Simulation summary

Within PBEsol, adsorbed atomic Cl on the (110) surface of W in Im-3m (unreconstructed, with the step along [1-11], on the vicinal (5 4 -1) surface with terraces 11.6 Å wide, one Cl per 8.2 Å of step, with Cl in the terrace's middle, bonded to 2 W of the terrace) (remark: not checked against measurements; on a coarse k-mesh; may be a saddle) is found to have an energy above its best site in the terrace's middle of 0.20 eV.